Formula & Symmetry & Case & Theory & Work function [eV] \\
\hline
tungsten pentoxide (110) & Cmmm, No. 65 & - & r2SCAN meta-GGA & 4.32 \\
LaPd$_2$Al$_2$ (201) & P4/nmm, No. 129 & - & r²SCAN+rVV10 & 3.64 \\
Nb$_3$GaC$_2$ (10-12) & P6$_3$/mmc, No. 194 & - & r2SCAN meta-GGA & 3.54 \\
Mn$_5$SiB$_2$ (102) & I4/mcm, No. 140 & - & r2SCAN meta-GGA & 4.37 \\
Co$_2$ZrAl (221) & Fm-3m, No. 225 & - & r2SCAN meta-GGA & 3.58 \\
Pd$_{13}$Al$_2$ (201) & C2/m, No. 12 & - & GGA-PBEsol & 5.18 \\
ErPtSi (301) & Pnma, No. 62 & - & r2SCAN meta-GGA & 3.84 \\
Cu$_5$Al (10-10) & P-62m, No. 189 & - & r2SCAN meta-GGA & 4.38 \\
BiSc2O2 & I4/mmm & (102) surface & GGA-PBEsol & 3.66 \\
Sm$_2$Ir$_2$Ga (101) & Immm, No. 71 & - & r2SCAN meta-GGA & 3.00 \\
FeCoB & Fmmm & (130) surface & r2SCAN meta-GGA & 4.81 \\
Sr$_3$Pt$_2$Cu (001) & Pnma, No. 62 & - & r2SCAN meta-GGA & 2.87 \\